First-principles data

1. dissociation of an isolated IrH3 molecule into IrH2 and H⁻ upon capture of a free electron: CCSD(T)//ωB97X-D3(BJ) (remark: not checked against measurements) 0 K thermochemical threshold energy 2.50 eV
2. interstitial Ru in a-SiN:H with 20 at.% H, charge 0, mean over cells' lowest sites: r2SCAN (remark: not checked against measurements; the glass is a bond-switching model; the glass settled further in some cells) solution energy with bulk ruthenium as the reference state 2.01 eV, E_sol (ref. free Ru atom) -4.26 eV
3. SiH3Br adsorbed on Si-terminated tetragonal WSi2(112): RPBE//rev-vdW-DF2 (remark: the same calculation in rev-vdW-DF2 missed its lab check) energy of adsorption (negative = exothermic) 0.15 eV, energy of formation from SiH4(g), HBr(g) and H2(g) -0.53 eV
4. Rh (space group Fm-3m, cubic), randomly distributed O interstitials, 5.8 per 100 lattice sites: PBEsol mass density 12.2 g/cm^3, volumetric strain with respect to the ideal crystal with an equal number of sites (error bar of at least 0.5 percentage points) 4.8 %
5. third transition state in the aqueous cleavage of the Si-O bond of SiF3-OSi(OH)3 (a cluster model of SiO2) by acid hydrolysis with H3O⁺, 3 further explicit waters, etchant at 1 mol/L, associative path; at this point: H transfer: B3LYP-D4/C-PCM distance between the central Si and the leaving O 1.850 angstrom, magnitude of the imaginary wavenumber 332 cm-1
6. β-Si3N4(0001) functionalized with NH2 at 6.0/nm² and NH at 6.0/nm², band of the Si-N stretch of NH2 bonded to Si (mixed with the motion of the slab's own bonds; one mode per cell) at the reacting site before the step N-MoF5* + N2H4 → N-MoF4(NHNH2)* + HF (earlier: MoF6 binds at N-H and loses F as HF; one surface proton had also moved), 1.5 nm² cell: PBEsol average length of the stretching bonds 1.721 angstrom
7. CsCl-type RhAl(110) / 4 atomic planes of hcp Ru(0001) / CsCl-type RhAl(110) junction, listed from the bottom up, matched at 5:10:5 surface cells, strained by up to 3.3%, close-packed rows parallel: r2SCAN (remark: an idealized interface) interlayer spacing (between the Ru and the upper RhAl) 2.28 Å, shortest Ru-Al nearest-neighbor distance between the Ru film and the top RhAl 2.57 angstrom, shortest Ru-Rh nearest-neighbor distance between the Ru film and the top RhAl 2.68 angstrom
8. an isolated pair of neutral F and Ru atoms, lowest electronic state found, classical scattering by the repulsive part of the potential, by centre-of-mass energy: scalar-relativistic r2SCAN (remark: not checked against measurements) MTCS at 100 eV 2.72 Å², MTCS at 300 eV 1.64 Å², MTCS at 1000 eV 0.860 Å², MTCS at 3000 eV 0.399 Å²
9. bare Mo(110) surface, reaction [O]* + Mo(NMe2)4 → NMe2* + [O]Mo(NMe2)3 (Mo(NMe2)4 = tetrakis(dimethylamido)molybdenum) at a full inhibitor layer of acetic acid (bound by AcOH → C2H3O* + O* + ½ H2; 3.9 per nm²), 1.54 nm² cell: r2SCAN+rVV10 (remark: not checked against measurements; from a constrained structure, not a true saddle; the true top may be higher) ETS relative to the separated reactants 0.56 eV
10. porous low-k organosilicate glass (SiCOH) with two methyl groups per three Si atoms (simulated as Si27C18O45H54), one CO2 molecule: transition-state theory on r2SCAN on r2SCAN+rVV10 geometries (remark: not checked against measurements; the glass is a bond-switching model; uncertain by an order of magnitude or more; a real film may be far more permeable; in some cells the gas only turns or shifts at the saddle, or the top is approximate, as no saddle converged, or a lower path may be missing, or one of the path's saddles is unconfirmed, so the barrier may be too low) log10 P (P in mol m⁻¹ s⁻¹ Pa⁻¹, dilute gas, 200 °C, median of 5 cells) -13.7, log10 P (P in mol m⁻¹ s⁻¹ Pa⁻¹, dilute gas, 400 °C, median of 5 cells) -13.6
11. oxygen at the symmetric [-111] tilt boundary Σ7 (321) of bcc tungsten, interstitial, 5.32 solute atoms per nm²: r2SCAN (remark: the solute changed the boundary's structure) minimum O-W distance 2.08 angstrom, Bader-analysis charge state of the oxygen solute (negative = electrons gained) -1.24 e, dilation normal to the GB plane relative to the clean GB 0.30 angstrom
12. aqueous [TiO2Cl(OH)]²⁻, tetrahedral, singlet: B3LYP-D4/C-PCM with no outer waters bond distance between Ti and Cl 2.389 angstrom, Ti–O(oxo) bond distance 1.728 angstrom, bond distance between titanium and the hydroxyl oxygen 1.921 angstrom
13. gas-phase reaction HfI4 + Si(NH2)(OSiH3)3 → Hf(NHSi(OSiH3)3)I3 + HI, second reactant: a molecular model of an amino group on oxide; surface modeled: silicon oxynitride: PW6B95-D3(BJ)//ωB97X-D3(BJ) (remark: not checked against measurements; the pair has a much lower bound form, so the molecule may stay on the site instead; the new group bends back onto the metal, which a surface may not allow) ΔH_rxn at 298 K 2.4 kJ/mol
14. alpha-quartz SiO2 (space group P3_221, trigonal), Cu_i, net spin 1 μB at charge 0 and 0 μB at charge -1, in a metastable form at charge -1: r2SCAN (remark: one charge is never the lowest (negative U); such energies were too low in their lab check) vertical optical emission energy, conduction band to defect, charge 0 before capture 0.30 eV, vertical optical ionization energy, electron to the conduction band, initial charge state -1 3.13 eV, vertical luminescence energy for valence-band hole capture, initial defect charge -1 3.48 eV, vertical hole photoionization energy of the defect in charge state 0 6.30 eV
15. Cu(111) with adsorbed NbCl5 and no other surface species or termination layer, coverage 1.14 per nm², intact: r2SCAN+rVV10 (remark: this method missed its lab check) adsorption energy, defined as E(adsorbate/surface) − E(surface) − E(free adsorbate) -2.19 eV
16. AlN (space group P63mc), ordered alloy with Sb on 1 of 8 N sites, wurtzite structure, neutral Al8N7Sb cell of symmetry P3m1, in tension along [0001], other stresses relaxed: r2SCAN Cauchy stress at 1% tensile strain 3.21 GPa, Cauchy stress at 2.5% tensile strain 7.85 GPa, Cauchy stress at 5% tensile strain 14.8 GPa, Cauchy stress at 7.5% tensile strain 20.3 GPa, Cauchy stress at 8.8% tensile strain 21.9 GPa, Cauchy stress at 9.4% tensile strain 22.1 GPa
17. the gas-phase reaction ZrCl3(OiPr) → ZrCl3 + OiPr: a collision-limit estimate on ωB97M-V//PBE0-D3(BJ) (remark: not checked against measurements) common logarithm of an upper bound on the high-pressure-limit rate constant in s⁻¹ at 200 °C -35.8, common logarithm of an upper bound on the high-pressure-limit rate constant in s⁻¹ at 300 °C -26.3, common logarithm of an upper bound on the high-pressure-limit rate constant in s⁻¹ at 400 °C -19.6
18. the gas-phase dissociative electron attachment e⁻ + AlF3(NCMe) → AlF2(NCMe) + F⁻, NCMe: acetonitrile: r2SCAN-D4//ωB97X-D3(BJ) (remark: not checked against measurements) 0 K thermochemical threshold energy 3.69 eV
19. amorphous HfO2 with 6.7×10¹⁴ OH/cm², reaction O-H* + HfCp2Me2 → O-Hf(C5H5)Me2* + CpH (HfCp2Me2 = bis(cyclopentadienyl)dimethylhafnium) at a full inhibitor layer of acetic acid (bound by AcOH + OH* → C2H3O2* + H2O; 6.7 per nm²), less one molecule per cell,, 1.19 nm² cell, gas at 10 Pa: transition-state theory on optB88-vdW//r2SCAN+rVV10 (remark: not checked against measurements; a surface atom is drawn up, over an unknown barrier; from a constrained structure, not a true saddle; one patch of a glass that a learned potential made; with estimated vibrations) base-10 logarithm of the per-site net rate in s⁻¹ at 150 °C, assuming no competing reactions -21.4, base-10 logarithm of the per-site net rate in s⁻¹ at 250 °C, assuming no competing reactions -17.8, base-10 logarithm of the per-site net rate in s⁻¹ at 350 °C, assuming no competing reactions -15.4
20. NiSi (space group Pmmn, orthorhombic), (010) top surface, current along [100], single crystal with fully diffuse surfaces, with the a axis shorter than b: r2SCAN + a Boltzmann size-effect model (remark: not checked against measurements; its bulk resistivity comes from a calculation that missed its lab check) line resistivity at 295 K (5 nm CD, aspect ratio 1) 35.5 μΩ·cm, line resistivity at 295 K (10 nm CD, aspect ratio 1) 23.8 μΩ·cm, line resistivity at 295 K (20 nm CD, aspect ratio 1) 17.4 μΩ·cm
21. Si substituting for Hf in a stack of amorphous HfO2 sandwiched between TiN(001) electrodes, with 5.2 nm⁻² of excess O, 3.1 Å from the electrode's outer plane at interface 1, in the amorphous HfO2, at a site bonded to 1 N + 7 O, 8.6×10¹³ per cm²: PBEsol (remark: one site in one model; the defect moves or rebonds away from this site) Bader electron transfer from the defect to the electrode -0.04, Bader charge of the Si atom 3.21 e
22. cleavage of the Si–N bond of the silicon nitride cluster model SiF3-NH2 by H3PO4 in aqueous solution, 3 further explicit waters, etchant at 1 mol/L, associative path: ωB97M-V/C-PCM//B3LYP-D4 (remark: this method missed its lab check) Gibbs energy change ΔG for forming the prereaction complex from the separated reactants at 25 °C 29.0 kJ/mol, Gibbs energy change from the separated reactants to the first intermediate (adduct) at 25 °C 20.6 kJ/mol, Gibbs free energy of the second intermediate (adduct) relative to the separated reactants at 25 °C -37.1 kJ/mol, Gibbs free energy of TS3 (Si-O bond formation) relative to the separated reactants at 25 °C -9.2 kJ/mol, G_rel of the 3rd intermediate (adduct, T = 25 °C, zero at isolated reactants) -56.8 kJ/mol, Gibbs energy of the fourth transition state relative to the separated reactants (Si-N breaks and 4 H transfers, 25 °C) 10.6 kJ/mol
23. gas-phase dissociation Zr(OMe)3(SMe)⁺ → Zr(OMe)3⁺ + SMe: ωB97M-V//ωB97X-D3(BJ) (remark: not checked against measurements) dissociation energy D_0 1.60 eV
24. Sn-alloyed CaTiO3 perovskite with 3 Sn on the Ti sublattice per 8 formula units, one quasi-random cell, stress-free, space group P1, pseudocubic axes a ≤ b ≤ c: PBEsol on r2SCAN+rVV10 geometries (remark: this method missed its lab check) optical relative permittivity parallel to a 5.30, ε∞ (E ∥ b) 5.30, optical permittivity ε∞ along c 5.21